Simulation summary

monoclinic indium gallium aluminum antimonide InGa2Al2Sb5 (Cm, No. 8) by DFT (PBEsol) => calculated gap between filled and empty levels 0.000 eV
monoclinic GeSi3 (Cm, No. 8) by WC => calculated gap between filled and empty levels 0.000 eV